Task: estimate the PBE result for Ag3CuBr4 [R-3m] (in the unit cell of Ag3CuCl4).
Answer: calculated electronic band gap 0.26 eV

Q: What does LDA give for Ag2In3 [C2/m] (under 1 GPa)?
A: The calculated electronic band gap is 0.00 eV.

Task: estimate the GW (G₀W₀@PBE) result for rutile hafnia.
Answer: calculated electronic band gap 5.66 eV
In experiments on HfO2 (phase not stated), the band gap is 5.8 eV (approximate).

Task: estimate the PW91 result for CoCu2Al3 [Fmm2] (under 2.5 GPa).
Answer: calculated electronic band gap 0.00 eV

Q: What does HSE06@PBE give for MgCd2Zn3O6 [Cm]?
A: The calculated electronic band gap is 2.11 eV.

Q: What does PBE give for Ta3VO10 [Amm2]?
A: The calculated electronic band gap is 1.88 eV.

Q: What does r²SCAN give for Cs2AgLaCl6 [Fm-3m]?
A: The calculated electronic band gap is 4.16 eV.

Task: estimate the optB88-vdW result for GaScO3 [C2/m].
Answer: calculated electronic band gap 4.08 eV